Within r2SCAN, tetragonal VIr8 (I4/mmm) is found to have a nearest-neighbour spacing d(Ir–Ir) of 2.64 Å and a closest V–Ir contact distance of 2.67 Å.
Within r2SCAN, tetragonal GdRuIrSi2 (I-4m2) is found to have a Bader volume averaged over Gd sites of 16.4 Å³, a Bader volume averaged over Ru sites of 18.7 Å³, a Bader volume averaged over Ir sites of 22.3 Å³ and a Bader volume averaged over Si sites of 12.9 Å³.
orthorhombic V5GaC2 (Immm) was studied in r2SCAN, where its modulus of rigidity equals 114 GPa, its modulus of elasticity equals 294 GPa, its transverse contraction ratio equals 0.29, its ρ equals 6.39 g cm⁻³, its inverse volume compressibility equals 230 GPa and its universal anisotropy equals 0.29.
Within r2SCAN, cubic MnFe3 (Fm-3m) is found to have a CIELAB lightness L* of 74, a CIELAB a* (+ red, − green) of -3, a b* of 3 and a CIELAB chroma C* of 4.